2H-MoS₂ [P6₃/mmc, #194]
functional: a fit to the RPA's screening (on r²SCAN's bands)
range-separation parameter: 1.38 Å⁻¹

LiAlO2 [Pna21]
functional: a fit to the RPA's screening (on r²SCAN's bands)
range-separation parameter: 1.38 Å⁻¹

InSi2P [Pmn21]
functional: a fit to the RPA's screening (on r²SCAN's bands)
range-separation parameter: 1.21 Å⁻¹

As₂Te₂S [R-3m, #166]
functional: a fit to the RPA's screening (on r²SCAN's bands)
range-separation parameter: 1.22 Å⁻¹